First-principles data

formula	space group	theory	result
Mo₃P₅	P-6m2, No. 187	r²SCAN	volume 16 Å³ per atom
enargite-type Cu₃PS₄	-	a calculation of effective masses (r2SCAN on HSE06's structure, without spin-orbit coupling)	mean hole mass 1.10 mₑ; density-of-states mass of the electrons 1.74 mₑ; electron mass in the lightest direction 0.39 mₑ; electron mass in the heaviest direction 2.68 mₑ; electrons' distance to the next band at their edge 0.38 eV; density-of-states mass of the holes 1.32 mₑ